DFT results

Measurements on NiTe2 (P-3m1) find a formation enthalpy of -21 kcal/mol (298 K).
Q: What does RPA@r2SCAN give for NiTe2 (R-3m)?
A: The ΔHf is -0.17 eV/atom.

Task: estimate the MACE-MPA-0 (machine-learned potential) result for CaGa2Bi2 (P63/mmc).
Answer: arithmetic mean of the Voigt and Reuss shear moduli 16.90 GPa, VRH-averaged elastic modulus E 43.91 GPa, C11 62.22 GPa, C12 27.02 GPa, C13 25.61 GPa and C33 49.70 GPa